DFT results

Li$_{2}$Mg$_{3}$BeIn$_{2}$Te$_{8}$ (C2, No. 5)
functional: the study of doping limits (r2SCAN+rVV10, against HSE06's band edges)
p-type pinning level E$_{pin}$ − E$_{VBM}$: 1.01 eV
n-type doping limit (E$_{CBM}$ − E$_{F}$): 1.07 eV
lesser of the p-type doping limit above E$_{V}$ and the n-type doping limit below E$_{C}$: 1.01 eV